DFT results

r²SCAN run on Re₂Be (space group I4/mcm) finished: theoretical density = 17.53 g cm⁻³, signed distance to the hull of all other phases (positive above) = -94 meV per atom, cohesive energy of the solid = 6.49 eV/atom, DOS at E_F = 0.43 per eV per atom
r²SCAN run on Y₂MnRu₃ (space group P6₃/mmc), (101̄2) surface finished: workfunction = 3.25 eV
r²SCAN run on Pd₆Tl₂B (space group P4/mmm) finished: theoretical density = 12.36 g cm⁻³, signed distance to the hull of all other phases (positive above) = 54 meV per atom, cohesive energy of the solid = 4.14 eV/atom, DOS at E_F = 0.38 per eV per atom
the RPA on the spins' coupling (on r²SCAN+U's orbitals) run on CoC₄H₂O₄·3H₂O (space group P1̄) (remark: too small to rank the orders) finished: E_AFM − E_FM (RPA) = 0.0 meV per magnetic atom
r²SCAN run on Sr₃Fe₂O₅ (space group Immm) finished: ΔE_f = -2.39 eV/atom
AFQMC on cohesion (with the RPA's size correction) run on BaGeN2 (space group Cmce) finished: auxiliary-field QMC cohesive energy E_coh = 4.583 eV/atom, relative correlation contribution to the cohesive energy = 51 %
r²SCAN+rVV10 run on chalcopyrite CuAlS₂, (102) surface finished: E_surf = 0.86 J m-2
r²SCAN run on Ti₃GeO₈ (space group C222) finished: ΔE_f = -2.92 eV/atom